Crystal	Space group	Functional	Result
YMn2Si3	Cmcm	r2SCAN meta-GGA	⟨V_Bader⟩(Y) 15.6 Å3; ⟨V_Bader⟩(Mn) 12.4 Å3; ⟨V_Bader⟩(Si) 16.7 Å3
C10H2F6	No. 14	r2SCAN+rVV10	⟨V_Bader⟩(C) 8.7 Å3; ⟨V_Bader⟩(H) 5.8 Å3; ⟨V_Bader⟩(F) 14.9 Å3